r2SCAN+rVV10 with HSE06 band edges run on CdTe (111)B deposited on B6O (0001) finished: valence band offset of the film with respect to the substrate = 2.17 eV, conduction band offset of the film with respect to the substrate = 0.659 eV
r2SCAN+rVV10 with HSE06 band edges run on LiI (100) deposited on ZnIn2Te4 (100) finished: valence band offset of the film with respect to the substrate = -0.337 eV, conduction band offset of the film with respect to the substrate = 3.18 eV